rhombohedral ScZnAlO4 [R3m], (0001) biaxial strain, ε_∥ = +2%, ε_⊥ = 0 by hybrid DFT (HSE06) => computed smallest direct gap 4.939 eV
trigonal GeSiCSn [P3m1] by DFT-PBEsol => density of states within about 0.2 eV of the Fermi level 0.225 states/eV per atom
tetragonal Li2TaSbO6 [P4/m], under 6 GPa by DFT-PBE => lattice constant a 5.339 Å, lattice constant c 3.908 Å, density 6.150 g/cm³, mean distance to the nearest neighbour 2.041 Å, shortest distance from O to its first shell of neighbours 1.954 Å, longest distance from O to its first shell of neighbours 1.975 Å
rhombohedral LaBiAl2O6 [R32] by MACE-MPA-0 (machine-learned potential) => volume 11.2 Å³/atom
tetragonal EuPd2Sn2 [P4/nmm], (100) in-plane biaxial strain of -1.5% by DFT-PBEsol => volume 21.7 Å³/atom
monoclinic ordered Cd0.5Zn0.5MnTe2 [Cm] by DFT-PBE => net moment 1.25 μB/atom
monoclinic ordered Sn0.1Si0.4Ge0.5 [Cm], uniaxial strain ∥ [001]: +3% by SevenNet-l3i5 (machine-learned potential) => energy relative to the unstrained cell 5.943 meV/atom, uniaxial stress, positive in tension 2.753 GPa
MnFePt6 [P4/mmm], +1.5% uniaxial strain along [110] by DFT (r2SCAN) => net moment 1.18 μB/atom